Simulation summary

Crystal; Symmetry; Theory; Modulus of rigidity [GPa]; Young modulus [GPa]
Cs4RuO5; C2; r2SCAN; 11; 29
wittichenite (BiCu₃S₃); -; r2SCAN; 14; 39
CaHf₃O; Cmcm, no. 63; r2SCAN; 54; 135
BiMnInO₅; Pbam, no. 55; r²SCAN+U; 57; 150
Sc₄Se₃S; Cmmm, no. 65; PBEsol; 47; 121
Mg3Pd; P63/mmc; r2SCAN; 21; 56
PtCdBi; F4̄3m, no. 216; r²SCAN+rVV10; 28; 76
tetragonal thallium indium diselenide; I4/mcm, no. 140; r²SCAN+rVV10; 16; 42
chalcopyrite AgInS2; I-42d; r²SCAN+rVV10; 13; 38
Ti5ZnGa3; P63/mcm; r2SCAN; 79; 195
Y₇Cu₃Te₁₂; P1, no. 1; r²SCAN+rVV10; 23; 58
Cu7Mn11O24; P1; r²SCAN+U; 58; 157